Simulation summary

fluorinated monoclinic ZrO2(-111), with 18.0 F per nm², top Zr atom (originally bonded to 6 F; already out on the surface, 6.4 Å from its lattice site) carrying 3 Cl (the surface has 3 F fewer), in a rebuilt form of the surface, 1.33 nm² cell
functional: r2SCAN+rVV10
remark: the surface has many rebuilt forms, and lower ones may exist; the surface is metastable, as it has a lower form
atomic charge of Zr from Bader analysis: 2.55 e
total Bader charge of the ligands: -1.76 e
displacement of the Zr atom toward the vacuum: 0.01 Å
shortest surface bond of the Zr atom: 2.20 Å
residual coordination number of the Zr atom to the surface: 3